Calculated properties

NaLa$_2$TaO$_6$ (#14), biaxial ε$_∥$ = -1.5%, (001) plane by DFT-HSE06 → computed energy gap 5.77 eV